DFT results

amorphous In-Ga-O with In:Ga = 3:1, O atom (bonded to 3 In at 2.05 to 2.10 Å), defect-free, quenched sample 7 by LAK on r2SCAN geometries (remark: such values missed their lab check; a learned potential made the glass) -> ¹⁷O quadrupole coupling constant (C_Q) 4.06 MHz
cubic GaP in F-43m, Ga PKA, bonded to 4 P, 144-atom cell at 0 K, kicked about 3° off [100], 53° from pointing at a bonded neighbour, on a line that passes 1.8 Å from the P atom 4.2 Å ahead by r2SCAN molecular dynamics (remark: not checked against measurements; from the kinematics of one head-on collision with a free atom) -> E<sub>min</sub> of H ions to transfer E<sub>d</sub> (any surviving defect) 320 eV, E<sub>min</sub> of He ions to transfer E<sub>d</sub> (any surviving defect) 87.6 eV, E<sub>min</sub> of B ions to transfer E<sub>d</sub> (any surviving defect) 38.7 eV, E<sub>min</sub> of F ions to transfer E<sub>d</sub> (any surviving defect) 26.7 eV, E<sub>min</sub> of Ar ions to transfer E<sub>d</sub> (any surviving defect) 19.4 eV, E<sub>min</sub> of As ions to transfer E<sub>d</sub> (any surviving defect) 18.0 eV